Simulation summary

Task: estimate the mTASK result for LaMoN₃ [No. 26] (uniaxial strain ε = -0.8% along [010]).
Answer: calculated minimum direct band gap 1.935 eV

Q: What does PBEsol give for K2GeMoN4 [I-4]?
A: The calculated minimum direct band gap is 2.461 eV.